r2SCAN predicts that PtS₆Se₂Zr₃ (space group R3̄m, No. 166) has an average volume per atom of 23.4 Å³ per atom.
HSE06 predicts that Cu₄GeLa₂Sb₃ (space group P4̄m2, No. 115) (remark: doubtful: it includes the strain energy of another functional's geometry) has a formation energy per atom of -0.66 eV/atom.
r2SCAN predicts that silver (space group Im3̄m, No. 229) has a D_calc of 10.24 g/cm³, a mean nearest-neighbour distance of 2.832 Å, a unit cell dimension a of 3.270 Å and an average distance from the Ag site to its 8 nearest neighbors of 2.832 Å. In experiments on Ag (Fm-3m), the density is 10.4 g/cm³ (isotropic).
HSE06 predicts that Pb₇SSe₅Te (space group R3m, No. 160) (+3% uniaxial strain along [0001]) has a computed lowest direct bandgap of 0.882 eV.
LDA gives Cd₂Mg₃Se₆Zn (space group P3m1, No. 156) a formation energy per atom of -0.90 eV/atom.
HSE06+D3 gives carbon diselenide (space group P4₂/mnm, No. 136) a lowest optical phonon frequency at Γ (imaginary shown as negative) of 19.03 cm^-1.
rVV10 predicts that C34H20F4O2 (space group P-1) (at 1.5 GPa) (remark: without LO-TO splitting) has a highest optical phonon frequency at Γ of 3159 cm^-1.
Stillinger-Weber (force field) gives Hg₃Te₅Zn₂ (space group I4̄m2, No. 119) a bulk modulus of 46 GPa.
r²SCAN+rVV10 gives Al₂C₆Cl₁₀N₂S₄ (space group P1̄, No. 2) (remark: doubtful) a hole eff. mass (directional harmonic avg.) of 2.900 m_e.
PET-MAD-S 1.6 (machine-learned potential) gives AlCu₂Sc₂ (space group P4/mbm, No. 127) (remark: without LO-TO splitting) a highest optical phonon frequency at Γ of 257 cm^-1.
WC gives AlCW₂ (space group P6₃/mmc, No. 194) a N(E) within ~0.2 eV of E_F of 0.623 states/eV per atom.
PBEsol+DMFT gives Co₇Mn (space group P6̄m2, No. 187) a largest persistent d-electron local moment in the paramagnet of 1.549 μB, a highest instantaneous on-site magnetic moment of the d electrons of 2.537 μB and a quasiparticle mass renormalization of 2.000.
HSE06 predicts that Ag₂CaS₂ (space group P3̄m1, No. 164) has an average volume per atom of 20.9 Å³ per atom.
N12-SX gives As₂SSe₂ (space group R3̄m, No. 166) (at 4 GPa) a computed bandgap of 0.56 eV. Experiment gives As2SSe2 (amorphous) at ambient pressure an optical gap of 1.62 eV (298 K, photon energy where absorption coefficient is about 8 cm-1, optical transmission).
LDA predicts that Al₆CaMn (space group P4/mmm, No. 123) has a lowest optical phonon frequency at Γ (imaginary shown as negative) of 92.08 cm^-1.
PBEsol predicts that CaAs2O4 (space group I4/mmm) has a m_e* of 0.24 m_e.
rVV10 gives MnSe₄Sn (space group P2/m, No. 10) (spins up-down-up-down) (remark: doubtful) a ΔE vs. the calculation with initially parallel spins of 36.79 meV per Mn atom.
HSE06+D3 gives C₂₂H₂₄S₂ (space group P1̄, No. 2) (at 1.5 GPa) a computed bandgap of 3.37 eV.
HSE06 gives PbTe₂Zn (space group P4/mmm, No. 123) (remark: doubtful: it includes the strain energy of another functional's geometry) a formation energy per atom of -0.25 eV/atom.
PET-OMat-S (machine-learned potential) gives Nb2TaVSn4Sb4 (space group I4mm) a Voigt–Reuss–Hill shear modulus of 58.10 GPa, an isotropic Young's modulus in the Voigt–Reuss–Hill (VRH) scheme of 146.1 GPa, a C11 of 208.7 GPa, a C12 of 27.77 GPa, a C13 of 55.16 GPa and a C33 of 210.8 GPa.
HISS gives Au₃Cu₇ (space group C2/m, No. 12) (+2.4% uniaxial strain along [100], other dimensions held) a N(E) within ~0.2 eV of E_F of 0.209 states/eV per atom.
PBEsol gives double perovskite AgAuCl₆Cs₂ (space group I4/mmm, No. 139) (+1.6% uniaxial strain along [001]) a m_e* of 0.29 m_e.
MS-B86bl gives Mg2GdPt9 (space group R-3m) an average volume per atom of 17.3 Å³ per atom.
LDA gives Mn2AlIn (space group P4/mmm) a magnetic moment of 1.16 Bohr magnetons per atom.